{"formula": "Ba2SrPbO5", "sg": "P-42m", "xc": "hybrid DFT (HSE06)", "remark": "doubtful: the cell and its end members may not have kept one structure", "excess enthalpy over a mechanical mixture of P-43m Ba3PbO5 and P-43m Sr3PbO5 [meV atom⁻¹]": 3.632}
{"formula": "PbSr2BaO5", "sg": "P-42m", "xc": "DFT (r2SCAN)", "remark": "doubtful: the cell and its end members may not have kept one structure", "excess enthalpy over a mechanical mixture of P-43m Ba3PbO5 and P-43m Sr3PbO5 [meV atom⁻¹]": 4.540}